DFT results

* lithium bromide, two-dimensional structure: vdW-DF conduction band minimum below the vacuum level 1.55 eV
* AgCo₉ in No. 38: PET-OMat-S (machine-learned potential) (remark: without LO-TO splitting) highest-frequency Γ mode without LO–TO splitting 257 cm^-1
* Y4InN5 in R-3m: DFT (PBE) calculated smallest valence-to-conduction band gap at the same k-point 1.176 eV
* ordered Hf₀.₂₅Zr₀.₂₅Ti₀.₅O₂ in No. 21, -3% [010] uniaxial strain: PET-MAD-S 1.6 (machine-learned potential) cell volume per atom 12.6 Å³/atom
* Al₃In₂Y₃N₈ in No. 8: DFT (PBEsol) average In-site bond length (6 nearest neighbors) 2.333 Å
* ordered Sc₀.₅Al₀.₅N in No. 8, lattice parameters set to InAlN₂ values: DFT (PBEsol) average nearest-neighbor distance 1.970 Å, average Sc-site bond length (4 nearest neighbors) 2.107 Å
* ordered Hf₀.₇₅Zr₀.₂₅Se₂ in No. 38: SevenNet-0 (machine-learned potential) lowest ω_opt(Γ) (< 0 if imaginary) 55.52 cm^-1
* ordered PbS₀.₅Se₀.₂₅Te₀.₂₅ in No. 6, +1.5% biaxial strain parallel to (100): DFT-LDA cell volume per atom 27.9 Å³/atom
* hafnium(IV) oxide in No. 137: DFT (PBE) single-crystal elastic constant C11 351.0 GPa, single-crystal elastic constant C12 230.8 GPa, single-crystal elastic constant C13 58.14 GPa, single-crystal elastic constant C33 280.3 GPa, single-crystal elastic constant C44 -8.55 GPa
* Al₃Ga₂InN₆ in No. 8, [010], [100] shear strain component = +2.25%: PET-OMat-S (machine-learned potential) strain energy 1.764 meV per atom, shear stress component 2.090 GPa
* In₃Ag₄Au in No. 187: DFT (PBEsol) (remark: doubtful) D(E) averaged from about 0.2 eV below to about 0.2 eV above E_F 0.350 states/eV per atom
* ordered Hf₀.₇₅Ti₀.₂₅O₂ in No. 10: r2SCAN meta-GGA cell volume per atom 11.9 Å³/atom
* MoNbO₄, two-dimensional structure, both in-plane lattice constants changed by +1.2%: DFT-LDA vacuum work function 7.65 eV
* ordered In₀.₄Ga₀.₄Al₀.₂N in No. 20, -1% [010] uniaxial strain: AM05 calculated smallest valence-to-conduction band gap at the same k-point 0.798 eV
* ZrTa2NbN4 in Cmmm, at 1.5 GPa: r2SCAN meta-GGA D(E) averaged from about 0.2 eV below to about 0.2 eV above E_F 0.369 states/eV per atom
* ordered Sn₀.₁₂₅Si₀.₈₇₅ in No. 215: r2SCAN meta-GGA incompressibility 87 GPa
* Al₄NiCo₂Ir in No. 25: DFT (PBE) (remark: doubtful: it includes the strain energy of another functional's geometry) heat of formation -0.65 eV/atom
* auric selenide in No. 43: RPBE heat of formation 0.13 eV/atom
* BaPbHf2O6 in P4/mmm: LAK (remark: doubtful) hole conductivity effective mass (directional harmonic mean) 1.677 m₀
* AlZr₃C₂ in No. 194, lattice parameters set to Nb₃AlC₂ values: revPBE D(E) averaged from about 0.4 eV below to about 0.4 eV above E_F 0.362 states/eV per atom
* ReMo₃S₅Se₃ in No. 156, -1.6% biaxial strain parallel to (0001): PBE+D3(BJ) total magnetic moment per atom 0.03 μB/atom
* Co3Ni2Si10 in C2/m: GFN1-xTB (tight binding) (remark: without LO-TO splitting) highest-frequency Γ mode without LO–TO splitting 370 cm^-1
* plumbous chloride, two-dimensional structure, lattice parameters set to PbBr₂ values: DFT (PBE) hole conductivity effective mass (directional harmonic mean) 1.666 m₀
* SnSi₂Ge₃ in No. 156: GFN1-xTB (tight binding) cell volume per atom 24.9 Å³/atom